Calculated properties

Calculations on CdCoAl4O8 in F-43m (lattice parameters set to CoCuAl4O8 values) with HSE06 hybrid DFT yield a calculated VBM–CBM gap of 4.85 eV.

Calculations on CdZnO2 in Pmmn (lattice parameters set to MgZnO2 values) with r2SCAN meta-GGA yield a calculated VBM–CBM gap of 1.07 eV.

With HISS, we obtain for Ca7Bi3O2 in I4/mmm a calculated VBM–CBM gap of 0.00 eV.

Calculations on V12Cu3Ni in I4/mmm (on the lattice of Ti12Cu3Ni) with r2SCAN+rVV10 yield a calculated VBM–CBM gap of 0.00 eV.

When BaTiO3 (Pm-3m) is measured, the band gap is 3.41 eV (thermal gap from high-temperature equilibrium conductivity (above 600 C), conductivity minimum vs PO2). Calculations on cubic BaTiO3 in Pm-3m with DFT (PBEsol) yield a calculated VBM–CBM gap of 1.77 eV.

With B1WC, we obtain for La4ScGa3O12 in P-1 a calculated VBM–CBM gap of 5.82 eV.

With r2SCAN meta-GGA, we obtain for BaLuP2O8 in P-3m1 (external pressure of 4 GPa) a calculated VBM–CBM gap of 0.00 eV.

When Cr5Ru3 (phase not stated) is measured, the band gap is 0 eV (a metal, no gap). Calculations on Cr5Ru3 in Cmmm with DFT (PBEsol) yield a calculated VBM–CBM gap of 0.00 eV.

Calculations on Nb2W5 in R-3m (-2% isotropic strain within the (11-20) plane) with r2SCAN meta-GGA yield a calculated VBM–CBM gap of 0.00 eV.

Calculations on SrMg2Hg6 in Immm (lattice parameters set to SrMg2Zn6 values) with HSE06 hybrid DFT yield a calculated VBM–CBM gap of 0.00 eV.

Calculations on Cd2Pb2S2SeTe in Amm2 (lattice parameters set to Cd2Hg2S2SeTe values) with mBJ yield a calculated VBM–CBM gap of 0.96 eV.

Calculations on Zr3O in R-3c (+1% isotropic strain within the (11-20) plane) with HSE06 hybrid DFT yield a calculated VBM–CBM gap of 0.00 eV.